Computed values

Task: estimate the r2SCAN result for ZnCd₃S₄ (P6₃mc, no. 186).
Answer: density 4.627 g/cm³, mean distance to the nearest neighbour 2.414 Å, lattice constant a 8.136 Å, lattice constant c 6.647 Å, mean distance from Cd to its 4 nearest neighbours 2.542 Å and mean distance from Zn to its 4 nearest neighbours 2.349 Å

Task: estimate the SevenNet-l3i5 (machine-learned potential) result for CoRh₃Si₈ (P422, no. 89).
Answer: formation energy -0.44 eV per atom

Q: What does PBEsol give for NbAuAl₂ (P4/mmm, no. 123) ((100) biaxial strain, ε = +1%)?
A: The density of states within about 0.2 eV of the Fermi level is 0.349 states/eV per atom, the mean Fermi velocity is 4.789 10⁵ m/s, the energy relative to the unstrained cell is 2.247 meV/atom and the mean in-plane stress, positive in tension is 2.183 GPa.

Q: What does MACE-MPA-0 (machine-learned potential) give for Mg₂PbGeAs₄ (I4̄, no. 82)?
A: The shear modulus (Hill average) is 12.80 GPa, the Young's modulus (Hill average) is 35.19 GPa, the elastic constant C11 is 58.37 GPa, the elastic constant C12 is 41.58 GPa, the elastic constant C13 is 40.67 GPa and the elastic constant C33 is 58.00 GPa.

Task: estimate the r2SCAN result for GaAl₃AsP₃ (P3m1, no. 156).
Answer: calculated band gap 1.72 eV

Task: estimate the PET-OMat-S (machine-learned potential) result for VCo₃Si₄ (R3, no. 146).
Answer: lowest optical phonon at the zone centre (negative if imaginary) 149.7 cm⁻¹

Task: estimate the HSE06 result for Ti₂NbSn (Ama2, no. 40) (remark: doubtful: it includes the strain energy of another functional's geometry).
Answer: formation energy -0.29 eV per atom

Task: estimate the HSE12 result for Ga₃In₂Bi₅ (I4̄m2, no. 119) ((100) biaxial strain, ε = +2.4%).
Answer: volume 35.4 Å³ per atom